Crystal  Symmetry  Case  Functional  Remark  Result
chalcopyrite-type ZnGeP2  -  As_{Zn}, substituted fraction x = 1/8  HSE06 hybrid DFT  -  calculated HOMO-LUMO gap 0.000 eV
In2AlNP2  P1  S substituting for N (next to 4 In), 1 in 4  HSE06 hybrid DFT  -  calculated HOMO-LUMO gap 0.000 eV
GeAs2Te4  R-3m, rhombohedral  S_{Ge}, substituted fraction x = 1/4  optB88-vdW  -  calculated HOMO-LUMO gap 0.000 eV
VBa2O4  P2_1/c, monoclinic  Se_{O} (site 3 of 4), substituted fraction x = 1/16  B3PW91  -  calculated HOMO-LUMO gap 2.297 eV; net spin magnetization integrated over the cell 4 μ_B; maximum spin magnetic moment on a single atom 0.893 μ_B
Ga5Al3Se5S3  P3m1  I substituting for S (site 2 of 3), 16.7% I  HSE06+D3(BJ)  -  calculated HOMO-LUMO gap 0.000 eV
TiS2  I4_1/amd, tetragonal  Au_{Ti}, substituted fraction x = 1/8  HSE06 hybrid DFT  -  calculated HOMO-LUMO gap 0.000 eV
CoLa2Ba2Te2O12  R-3, rhombohedral  -  GGA-PBEsol  -  calculated HOMO-LUMO gap 0.264 eV
HgSnAs2  I-42d  neutral Hg-on-As antisite, 32-atom cell  r2SCAN meta-GGA  -  calculated HOMO-LUMO gap 0.000 eV
AlSr2O3H  I4mm, tetragonal  neutral V_{H}, 35-atom host supercell  SCAN0  -  calculated HOMO-LUMO gap 2.572 eV; net spin magnetization integrated over the cell 1 μ_B; maximum spin magnetic moment on a single atom 0.040 μ_B
chalcopyrite CdGeAs2  -  Ga_{Cd}, substituted fraction x = 1/8  HSE06 hybrid DFT  -  calculated HOMO-LUMO gap 0.000 eV
Ni2Sc2O7  Fd-3m, cubic  Co_{Ni}, substituted fraction x = 1/8  N12  -  calculated HOMO-LUMO gap 0.000 eV
ordered GeS0.25Se0.25Te0.5  R3m, rhombohedral  neutral Ge_{S}, 32-atom host supercell  AM05  -  calculated HOMO-LUMO gap 0.000 eV
In2Sc2YN5  R3m, rhombohedral  Si_{N} (next to 3 In and 3 Sc), dopant: Si, 20%  TPSS  -  calculated HOMO-LUMO gap 0.000 eV
Ga2AsSb  Cm  Zn substituting for Ga (site 4 of 8), 1 in 24  r2SCAN meta-GGA  -  calculated HOMO-LUMO gap 0.000 eV
YZn3N3  P63/mmc  Si substituting for N (6-fold site), 16.7% Si  r2SCAN+D3(BJ)-ATM  -  calculated HOMO-LUMO gap 0.000 eV
Y4CSn2  I4/mmm, tetragonal  -  DFT-LDA  -  calculated HOMO-LUMO gap 0.000 eV
Ga3BP4  P-4m2, tetragonal  Sn_{Ga} (site 2 of 2), substituted fraction x = 1/12  HSE06 hybrid DFT  -  calculated HOMO-LUMO gap 0.000 eV
InBiNa2Se4  P2/m, monoclinic  neutral Bi_{Na} (site 1 of 2), 32-atom host supercell  r2SCAN meta-GGA  doubtful  calculated HOMO-LUMO gap 0.091 eV
Nb2CSTe  P3m1, trigonal  As_{Te}, substituted fraction x = 1/7  HSE06+D3(BJ)  -  calculated HOMO-LUMO gap 0.000 eV
InCsF3  R-3, rhombohedral  O_{F}, substituted fraction x = 1/18  HSE06 hybrid DFT  -  calculated HOMO-LUMO gap 0.000 eV
BaPdCl4  Pbcn  Ga substituting for Pd, 1 in 4  GGA-PBEsol  -  calculated HOMO-LUMO gap 0.000 eV
PtS  P4_2/m, tetragonal  Ca_{Pt} (site 1 of 3), substituted fraction x = 1/16  MS-PBEl  -  calculated HOMO-LUMO gap 0.076 eV
Ti2Si5C7  R3m, rhombohedral  N_{C} (site 6 of 7), dopant: N, 14.3%  WC  -  calculated HOMO-LUMO gap 0.000 eV
CaTi2O4-type Al2MgO4  -  P_{Mg}, dopant: P, 10%  GGA-PBEsol  -  calculated HOMO-LUMO gap 1.108 eV
In6P2As3Sb  P1  neutral Sb-on-As antisite (site 1 of 3), 24-atom cell  r2SCAN meta-GGA  -  calculated HOMO-LUMO gap 0.000 eV
cubic Mg2Ge  -  S_{Ge}, substituted fraction x = 1/16  rev-vdW-DF2  -  calculated HOMO-LUMO gap 0.000 eV
chalcopyrite SnZnAs2  -  Au_{Sn}, dopant: Au, 10%  r2SCAN meta-GGA  doubtful: the moment doesn't fit the electron count, so bands are partly filled on this k-mesh  calculated HOMO-LUMO gap 0.000 eV
Nb3Se5  P1  neutral Se vacancy (site 7 of 10), 48-atom cell  r2SCAN meta-GGA  -  calculated HOMO-LUMO gap 0.000 eV
Al2Ta3C  P4_132, cubic  Cd_{Al}, dopant: Cd, 6.25%  GGA-PBEsol  -  calculated HOMO-LUMO gap 0.000 eV
ordered Mg0.125Cd0.5Zn0.375S  Cm, monoclinic  Cu_{Cd} (site 3 of 4), dopant: Cu, 25%  r2SCAN meta-GGA  -  calculated HOMO-LUMO gap 0.000 eV
NiCuK2F6  I4/mmm, tetragonal  -  GGA-PBEsol  -  calculated HOMO-LUMO gap 0.000 eV
Al2SiTe  I-42d, tetragonal  Ge_{Al}, substituted fraction x = 1/16  HSE06 hybrid DFT  -  calculated HOMO-LUMO gap 0.000 eV